Computed values

Crystal  Space group  Theory  Result
Ga₂GeBi  I4̄2d, #122  r²SCAN+rVV10  (ρλ)_max (worst transport axis) 16.9 ×10⁻¹⁶ Ω m²
Ti3O4  Fmm2  r²SCAN+U  mh* (∥ a) 1.3 m_0; effective mass of holes in the c direction 12 m_0; m*h,b 42 m_0
C₁₄H₁₄B₂CuN₂O₈S₄  P1̄, #2  r²SCAN+rVV10  E_VBM − E_VBM(opposite spin) 0.91 eV; opposite-spin conduction band edge above the CBM 0.18 eV
Ni2PdP  Cmcm  r2SCAN  elastic modulus c44 48.2 GPa; elastic modulus c55 108 GPa; elastic modulus c66 82.6 GPa